vdW-DF predicts that MoPt₃ in P6₃/mmc, #194 has a density of states within about 0.2 eV of the Fermi level of 0.803 states/eV per atom and an energy relative to the Pmmn structure of 45.44 meV/atom. r2SCAN meta-GGA predicts that TaRuPd₄ in F-43m, #216 (on the lattice of TaRuNi4) has a density of states within about 0.2 eV of the Fermi level of 0.753 states/eV per atom, a shear modulus (Hill average) of 227.6 GPa, a Young's modulus (Hill average) of 614.2 GPa, an elastic constant C11 of 946.7 GPa, an elastic constant C12 of 544.7 GPa and an elastic constant C44 of 247.3 GPa.